Simulation summary

compound & space group & system & functional & remark & γ_surf [J/m²] \\
\hline
hexagonal AlAuTi & P6_3/mmc & (10-12) face & DFT-r2SCAN & - & 1.52 \\
MgAl2Te4 & P63mc & (11-23) surface & r²SCAN+rVV10 & - & 0.43 \\
monoclinic GaI6InMg2 & P2_1/m & (103) face & r²SCAN+rVV10 & - & 0.19 \\
AgIn(SO4)2 & C2/m & (112) surface & DFT-r2SCAN & - & 0.41 \\
half-Heusler GeIrTa & - & (311) face & DFT-r2SCAN & may be polar & 2.79 \\
Cu2Au5In & I4/mmm & (001) surface & DFT-r2SCAN & - & 0.84 \\
C49 Si2Ti & - & (130) face & DFT-r2SCAN & - & 1.73 \\
trigonal AlC12PSi10 & P3 & (11-20) face & DFT-r2SCAN & may be polar & 3.09 \\
rhombohedral MgMnO2 & R-3m & (10-14) face & r²SCAN+U & - & 0.91 \\
monoclinic AlFe2Pt2Rh & P2/m & (20-1) face & DFT-r2SCAN & - & 1.88 \\
tetragonal B5Ba10CuN12 & P4_2/mnm & (001) face & DFT-r2SCAN & - & 0.62 \\
α-Pt2Si & - & (112) face & DFT-r2SCAN & - & 1.52 \\